HSE06 gives the (11-20) surface of Ru2CoNi [R-3m] (3.9 Å film) a D(E) averaged from about 0.2 eV below to about 0.2 eV above EF of 0.337 states/eV per atom, a spin polarisation of the electronic states near the Fermi level of 12.65 % and a maximum local spin moment of 2.314 Bohr magnetons. WC gives Ga2Sn2Bi [I4/mmm, no. 139] a D(E) averaged from about 0.2 eV below to about 0.2 eV above EF of 0.553 states/eV per atom. HSE06 gives a (101) slab of Sc3PtNi2 [P4/mmm, no. 123] (film 12.0 angstroms in thickness) a D(E) averaged from about 0.2 eV below to about 0.2 eV above EF of 0.455 states/eV per atom. rev-vdW-DF2 predicts that La3PtTe2 [I4/mmm] has a D(E) averaged from about 0.2 eV below to about 0.2 eV above EF of 0.896 states/eV per atom. r²SCAN gives the (10-10) surface of YPtSn [P-62m] (12.9 Å film) a D(E) averaged from about 0.2 eV below to about 0.2 eV above EF of 0.493 states/eV per atom. GGA-PBEsol predicts that a film, in (0001) orientation, of Ag3Ga2 (~11 Å thick, outermost Ga replaced by In) (remark: doubtful) has a D(E) averaged from about 0.2 eV below to about 0.2 eV above EF of 0.259 states/eV per atom. r2SCAN+SOC gives a (110) slab of Ru3PtGeSi3 [P4mm, no. 99] (film 8.5 angstroms in thickness) (remark: doubtful) a D(E) averaged from about 0.2 eV below to about 0.2 eV above EF of 0.360 states/eV per atom. HSEsol predicts that La5Cu4Zn [P4/mmm, no. 123] has a D(E) averaged from about 0.2 eV below to about 0.2 eV above EF of 0.715 states/eV per atom.